DFT results

bare Mo(110) surface, surface Mo atom (bonded to H and 10 Mo; level with the adsorbate-free surface's top heavy atom; one of 6 alike) beside reacted PH3 (split into P (on Mo) and 3 × H (on Mo)), coverage 0.89 per nm² / PBEsol ΔSCF on r2SCAN+rVV10 geometries (remark: its lab check passed, but had no case like this; other products may be lower) / core-level Mo 3d5/2 binding energy (from the Fermi level, calibrated to one measured line) 227.72 eV / core-level Mo 3d5/2 binding-energy shift (relative to the substrate's own line) -0.18 eV